elemental silicon, interstitial vanadium, charge 0, spin 5/2, about Td symmetry, nucleus: Si with 4 Si at 2.31 to 2.35 Å, 4.8 Å from the atom with the most spin, mean of 4 alike by DD-PBE0 on HSE06 geometries (remark: the ground state is unsure; the isotropic part lacks core polarization) → isotropic ²⁹Si hyperfine parameter A_iso -3.35 MHz, anisotropic ²⁹Si hyperfine constant b (A∥ = a + 2b) -0.13 MHz
4H-carborundum in P63mc, no. 186, fluorine-for-carbon substitution, 4H polytype, charge +2, spin 1/2, on the quasi-cubic site of C, about Cs symmetry, nucleus: Si with 4 C at 1.88 to 1.92 Å, 2.9 Å from the atom with the most spin, mean of 2 alike by DD-PBE0 on HSE06 geometries (remark: this charge is never the stable one; the isotropic part lacks core polarization) → isotropic ²⁹Si hyperfine parameter A_iso -16.5 MHz, anisotropic ²⁹Si hyperfine constant b (A∥ = a + 2b) -0.75 MHz
beta-trisilicon tetranitride, defect pair of a carbon-for-nitrogen substitution and a carbon-for-silicon substitution, charge +2, spin 1/2, on the N site with 3 Si at a mean 1.73 Å, about Cs symmetry, nucleus: Si with 4 N at 1.71 to 1.80 Å, 4.1 Å from the atom with the most spin, mean of 2 alike by DD-PBE0 on HSE06 geometries (remark: the isotropic part lacks core polarization) → isotropic ²⁹Si hyperfine parameter A_iso -10.4 MHz, anisotropic ²⁹Si hyperfine constant b (A∥ = a + 2b) -1.29 MHz